Computed values

Compound, Space group, System, Method, Remark, Result
AlAuGa(110) slab, "F-43m, no. 216", 4.3 Å slab, PBEsol, -, mean distance to the nearest neighbour 2.602 Å; distance between the film's outermost nuclei 2.357 Å; shortest distance between two atoms 2.574 Å
N₃NbTi₂(001) slab, "Immm, no. 71", 18.2 Å slab, PBE, doubtful: it includes the strain energy of another functional's geometry, surface energy 2.50 J/m2
CrFeTe₂, "Imm2, no. 44", -, PET-OMat-S (machine-learned potential), -, shear modulus (Hill average) 29.49 GPa; Young's modulus (Hill average) 71.32 GPa; Poisson's ratio (Hill average) 0.209; longitudinal speed of sound in a polycrystal 3.340 km/s; transverse speed of sound in a polycrystal 2.026 km/s; elastic Debye temperature 241.7 K
GeO₄Sn, -, "slab cut parallel to the (100) plane, ~10 Å slab cut parallel to {110} of the tetragonal parent structure, with Te occupying the outermost O sites", PBEsol, -, mean distance to the nearest neighbour 2.045 Å; height between the outermost atoms 11.55 Å; distance from a replaced site to the nearest atom of the rest of the film 2.878 Å
NaO₂Tl, "R-3m, no. 166", "substitutional chlorine impurity at the oxygen site (ClO), site fraction 1/14", MACE-MPA-0 (machine-learned potential), -, substitution energy 0.75 eV
Mg₅O₈Zn₃, "P-1, no. 2", "substitutional gallium impurity at the zinc site (GaZn) (site 2 of 2), site fraction 1/6", PBE, -, substitution energy 1.05 eV
Al3Ir, P63/mmc, "Mo substituting for Al, 1 in 36", r²SCAN, -, substitution energy 0.09 eV
Mg₈S₆SeTe, "Cm, no. 8", -, PBEsol, -, energy of formation -1.29 eV/atom
Ta2NbV3N6, P-6, -, PET-MAD-S 1.6 (machine-learned potential), -, elastic constant C44 190.8 GPa; highest zone-centre vibration of the computed cell 757.5 cm⁻¹; energy of mixing from TaVN2 and NbVN2 in the P-6 structure -5.952 meV/atom; Poisson's ratio (Hill average) 0.242; longitudinal speed of sound in a polycrystal 7.878 km/s; transverse speed of sound in a polycrystal 4.595 km/s
Al₉NbTa₂(100) slab, "C2/m, no. 12", 12.7 Å slab, WC, -, computed band gap 0.00 eV
HfSSe, "C2/m, no. 12", "ultrathin sheet, 2 monolayers", PBE+D3(BJ), -, mean electron mass 0.32 m_e
InN₃Y₂, "Pmmm, no. 47", -, MACE-MPA-0 (machine-learned potential), -, elastic Debye temperature 526.5 K